{"formula": "Ga2O3(s)", "sg": "C2/m", "case": "etch reaction 1/2 Ga2O3(s) + 3 H(Me2amd)(g) → Ga(Me2amd)3(g) + 1.5 H2O(g) (Me2amd = N,N'-dimethylacetamidinate)", "xc": "RPBE//r²SCAN+rVV10", "remark": "only r2SCAN+rVV10 has a lab check's verdict", "overall reaction energy per atom removed [eV]": 0.87}
{"formula": "(10-14) MgCl2 surface", "case": "reaction Mg* + 2 Cl* + PMe3(g) → Mg vacancy + MgCl2(PMe3)(g) at a top Mg atom (originally bonded to 5 Cl), periodic surface cell, 1.56 nm² in area", "xc": "rev-vdW-DF2//r²SCAN+rVV10", "remark": "not checked against measurements", "overall reaction energy per atom removed [eV]": 2.01}
{"formula": "α-AlF3(01-12) with one added AlF3 unit", "case": "reaction Al* + 3 F* + 3 Ga(NMe2)3(g) → Al(NMe2)3(g) + 3 GaF(NMe2)2(g) at the added Al atom (originally bonded to 5 F), 1.92 nm² cell", "xc": "HSE06-D3(BJ)//r²SCAN+rVV10", "remark": "r2SCAN+rVV10 missed its lab check on which materials etch", "overall reaction energy per atom removed [eV]": 4.12}
{"formula": "YF3(s)", "sg": "Pnma", "case": "etch reaction YF3(s) + HNMe2(g) → YF2(NMe2)(g) + HF(g)", "xc": "HSE06-D3(BJ)//r²SCAN+rVV10", "remark": "only r2SCAN+rVV10 has a lab check's verdict", "overall reaction energy per atom removed [eV]": 5.82}
{"formula": "(0001) LaF3 surface", "case": "reaction La* + 3 F* + 3 H(Me2amd)(g) → La vacancy + La(Me2amd)3(g) + 3 HF(g) (Me2amd = N,N'-dimethylacetamidinate) at a top La atom (originally bonded to 9 F), periodic surface cell, 1.33 nm² in area", "xc": "ωB97M-V//r²SCAN+rVV10", "remark": "r2SCAN+rVV10 missed its lab check on which materials etch", "overall reaction energy per atom removed [eV]": 8.17}
{"formula": "F-terminated m-ZrO2(-111) (18.0 F nm⁻²)", "case": "reaction Zr* + 4 F* + 3 CH4(g) → Zr vacancy + ZrF(CH3)3(g) + 3 HF(g) at a top Zr atom (originally bonded to already come out onto the surface, 6.4 Å from its site, and has 6 F), 1.33 nm² cell of a rebuilt version of the surface", "xc": "RPBE//r²SCAN+rVV10", "remark": "r2SCAN+rVV10 missed its lab check on which materials etch; the surface has many rebuilt forms, and lower ones may exist; the surface is metastable, as it has a lower form", "overall reaction energy per atom removed [eV]": 8.15}
{"formula": "β-ZrF4(100)", "case": "reaction Zr* + 4 F* + Hdmae(g) → Zr vacancy + ZrF3(dmae)(g) + HF(g) (dmae = 2-dimethylaminoethoxide) at a top Zr atom (originally bonded to 6 F), 1.54 nm² cell", "xc": "r²SCAN+rVV10", "remark": "this method missed its lab check on which materials etch", "overall reaction energy per atom removed [eV]": 3.16}
{"formula": "LiF(s)", "sg": "Fm-3m", "case": "etch reaction LiF(s) + Hacac(g) → Li(acac)(g) + HF(g)", "xc": "ωB97M-V//r²SCAN+rVV10", "remark": "only r2SCAN+rVV10 has a lab check's verdict", "overall reaction energy per atom removed [eV]": 2.18}
{"formula": "fluorinated anatase TiO2(101) at an F density of 10.3 per nm²", "case": "reaction Ti* + 4 F* + 3 SiCl4(g) → Ti vacancy + TiFCl3(g) + 3 SiFCl3(g) at a top Ti atom (originally bonded to 4 O and 2 F), periodic surface cell, 1.16 nm² in area", "xc": "r²SCAN+rVV10", "remark": "this method missed its lab check on which materials etch", "overall reaction energy per atom removed [eV]": 2.64}
{"formula": "bare CaO(100)", "case": "reaction Ca* + 2 H(Me2amd)(g) → Ca vacancy holding 2 H + Ca(Me2amd)2(g) (Me2amd = N,N'-dimethylacetamidinate) at a top Ca atom (originally bonded to 5 O), 1.37 nm² cell", "xc": "rev-vdW-DF2//r²SCAN+rVV10", "remark": "r2SCAN+rVV10 missed its lab check on which materials etch", "overall reaction energy per atom removed [eV]": 1.26}
{"formula": "fluorinated α-Al2O3 (0001) surface with an F coverage of 10.2 nm⁻²", "case": "reaction Al* + 3 F* + 2 H(Me2amd)(g) → Al vacancy + AlF(Me2amd)2(g) + 2 HF(g) (Me2amd = N,N'-dimethylacetamidinate) at a top Al atom (originally bonded to 3 F and 3 O), 1.37 nm² cell of a rebuilt version of the surface", "xc": "ωB97M-V//r²SCAN+rVV10", "remark": "r2SCAN+rVV10 missed its lab check on which materials etch; the starting site has a lower form; the surface has many rebuilt forms, and lower ones may exist", "overall reaction energy per atom removed [eV]": 4.80}
{"formula": "ZnF2(s)", "sg": "P42/mnm", "case": "etch reaction ZnF2(s) + CH3OH(g) → ZnF(OCH3)(g) + HF(g)", "xc": "ωB97M-V//r²SCAN+rVV10", "remark": "only r2SCAN+rVV10 has a lab check's verdict", "overall reaction energy per atom removed [eV]": 3.11}
{"formula": "non-crystalline AlOF", "case": "reaction Al* + 3 F* + SiH4(g) → Al vacancy + AlHF2(g) + SiH3F(g) at a top Al atom (originally bonded to 4 F and 2 O), 1.39 nm² cell of a rebuilt version of the surface", "xc": "HSE06-D3(BJ)//r²SCAN+rVV10", "remark": "r2SCAN+rVV10 missed its lab check on which materials etch; one site of one small amorphous model", "overall reaction energy per atom removed [eV]": 5.72}
{"formula": "CuCl2(s)", "sg": "C2/m", "case": "etch reaction CuCl2(s) + 2 C2H6(g) → Cu(C2H5)2(g) + 2 HCl(g)", "xc": "RPBE//r²SCAN+rVV10", "remark": "only r2SCAN+rVV10 has a lab check's verdict", "overall reaction energy per atom removed [eV]": 3.48}
{"formula": "bare wurtzite ZnO(10-10)", "case": "reaction Zn* + 2 HCl(g) + NH3(g) → Zn vacancy holding 2 H + ZnCl2(NH3)(g) at a top Zn atom (originally bonded to 3 O), 1.34 nm² cell", "xc": "RPBE//r²SCAN+rVV10", "remark": "not checked against measurements", "overall reaction energy per atom removed [eV]": -2.25}
{"formula": "(100) HfF4 surface", "case": "reaction Hf* + 4 F* + 3 CH3COOH(g) → Hf vacancy + HfF(CH3COO)3(g) + 3 HF(g) at a top Hf atom (originally bonded to 6 F), periodic surface cell, 1.52 nm² in area", "xc": "RPBE//r²SCAN+rVV10", "remark": "r2SCAN+rVV10 missed its lab check on which materials etch", "overall reaction energy per atom removed [eV]": 1.74}
{"formula": "pristine bixbyite In2O3(111) surface", "case": "reaction In* + 3 HCl(g) + 2 PMe3(g) → In vacancy holding 3 H + InCl3(PMe3)2(g) at a top In atom (originally bonded to 5 O), periodic surface cell, 1.78 nm² in area", "xc": "r²SCAN+rVV10", "remark": "not checked against measurements", "overall reaction energy per atom removed [eV]": -3.95}
{"formula": "chlorinated monoclinic HfO2(-111), with 9.2 Cl per nm²", "case": "reaction Hf* + 4 Cl* + 4 Hacac(g) → Hf vacancy + Hf(acac)4(g) + 4 HCl(g) at a top Hf atom (originally bonded to 4 O and 3 Cl), 1.31 nm² cell", "xc": "ωB97M-V//r²SCAN+rVV10", "remark": "r2SCAN+rVV10 missed its lab check on which materials etch; includes the strain of a crowded layer; may include a rearrangement of the surface", "overall reaction energy per atom removed [eV]": 0.57}
{"formula": "5-fold site on the GaF3(01-12) surface", "case": "reaction Ga* + 3 F* + 3 Al(CH3)3(g) → Ga vacancy + Ga(CH3)3(g) + 3 AlF(CH3)2(g) at a top Ga atom (originally bonded to 5 F), periodic surface cell, 2.01 nm² in area", "xc": "r²SCAN+rVV10", "remark": "this method missed its lab check on which materials etch", "overall reaction energy per atom removed [eV]": 1.28}
{"formula": "(111) SrF2 surface", "case": "reaction Sr* + 2 F* + SiH4(g) → Sr vacancy + SrHF(g) + SiH3F(g) at a top Sr atom (originally bonded to 7 F), periodic surface cell, 1.29 nm² in area", "xc": "rev-vdW-DF2//r²SCAN+rVV10", "remark": "r2SCAN+rVV10 missed its lab check on which materials etch", "overall reaction energy per atom removed [eV]": 7.33}
{"formula": "(01-12) InF3 surface", "case": "reaction In* + 3 F* + SiH4(g) → In vacancy + InHF2(g) + SiH3F(g) at a top In atom (originally bonded to 6 F), periodic surface cell, 1.17 nm² in area", "xc": "r²SCAN+rVV10", "remark": "this method missed its lab check on which materials etch", "overall reaction energy per atom removed [eV]": 4.00}
{"formula": "NiO(100) at zero adsorbate coverage", "case": "reaction Ni* + 2 CH3COOH(g) → Ni vacancy holding 2 H + Ni(CH3COO)2(g) at a top Ni atom (originally bonded to 5 O), periodic surface cell, 1.38 nm² in area", "xc": "rev-vdW-DF2//r²SCAN+rVV10", "remark": "r2SCAN+rVV10 missed its lab check on which materials etch; a structure isn't fully relaxed; another spin state is close in energy", "overall reaction energy per atom removed [eV]": 0.12}
{"formula": "(100) crystal plane of beta-phase ZrF4, as a surface", "case": "reaction Zr* + 4 F* + 3 Si(CH3)3(OCH3)(g) → Zr vacancy + ZrF(OCH3)3(g) + 3 SiF(CH3)3(g) at a top Zr atom (originally bonded to 6 F), periodic surface cell, 1.54 nm² in area", "xc": "r²SCAN+rVV10", "remark": "this method missed its lab check on which materials etch", "overall reaction energy per atom removed [eV]": 3.17}
{"formula": "NiCl2(10-14)", "case": "reaction Ni* + 2 Cl* + 2 CO(g) → Ni vacancy + NiCl2(CO)2(g) at a top Ni atom (originally bonded to 5 Cl), 1.44 nm² cell", "xc": "ωB97M-V//r²SCAN+rVV10", "remark": "not checked against measurements", "overall reaction energy per atom removed [eV]": 2.35}
{"formula": "CoCl2(10-14) with one added CoCl2 unit", "case": "reaction Co* + 2 Cl* + CH4(g) → CoCl(CH3)(g) + HCl(g) at the added Co atom (originally bonded to 4 Cl), 1.49 nm² cell", "xc": "HSE06-D3(BJ)//r²SCAN+rVV10", "remark": "r2SCAN+rVV10 missed its lab check on which materials etch", "overall reaction energy per atom removed [eV]": 3.34}
{"formula": "(001) SnF4 surface", "case": "reaction Sn* + 4 F* + 2 HCl(g) → Sn vacancy + SnF2Cl2(g) + 2 HF(g) at a top Sn atom (originally bonded to 6 F), periodic surface cell, 1.65 nm² in area", "xc": "ωB97M-V//r²SCAN+rVV10", "remark": "r2SCAN+rVV10 missed its lab check on which materials etch", "overall reaction energy per atom removed [eV]": 3.45}